At the DFT (r2SCAN) level, a neutral Pt self-interstitial in Pt7CaBa2B2 (C2/m, no. 12) (36-atom supercell) shows a largest shift of a host atom of 1.606 Å. According to DFT (r2SCAN), the (010) surface of Sr2PdO4 (Pbam) (14.6 Å film) has an ionization energy of 3.95 eV. At the r2SCAN-L level, a neutral Nb vacancy (site 2 of 3) in Nb3WVC5 (R3m) (40-atom cell, from the pure elements) (remark: doubtful: it includes the strain energy of another functional's geometry) shows a formation energy of 3.75 eV. According to PET-OMat-S (machine-learned potential), the (010) surface of CuInS2 (Pna21) (3.9 Å film) has a surface energy of 0.35 J/m2. At the hybrid DFT (HSE06) level, Au4Ag3Cd2 (C2/m) shows a formation energy of -0.14 eV/atom. According to vdW-DF3-opt1, neutral interstitial N in TiHf2Ge2 (P4/mbm, no. 127) (30-atom supercell) has a density of states within about 0.4 eV of the Fermi level of 0.632 states/eV per atom. According to HISS, Gd2Nb2PO7 (P1) (middle pair) (remark: doubtful: it includes the strain energy of another functional's geometry) has an interaction energy of the pair (negative for attraction) of -3.905 eV. At the DFT (r2SCAN) level, the (110) surface of BaCd (Pm-3m) (5.9 Å film) shows a mean distance to the nearest neighbour of 3.426 Å, a distance between the film's outermost nuclei of 3.185 Å and a shortest distance between two atoms of 3.426 Å. At the hybrid DFT (HSE06) level, a (11-20) slab of Al4CoRhRu2 (R3m, no. 160) (film thickness 8.3 Å) shows a work function of 4.73 eV. According to PET-MAD-S 1.6 (machine-learned potential), Lu7YC3N (Cm, no. 8) has a transverse speed of sound in a polycrystal of 2.038 km/s and an elastic Debye temperature of 245.1 K. At the HISS level, a (010) slab of Cu2GeO3 (Cc, no. 9) (film thickness 15.9 Å) (remark: doubtful: the cells may differ in a second way, such as a distortion that only some of them made, so their differences needn't come from the stated change) shows a calculated band gap of 2.18 eV. According to DFT-PBEsol, Fe4Pd4Ni5 (I4/m) has a lowest optical phonon at the zone centre (negative if imaginary) of 104.3 cm⁻¹.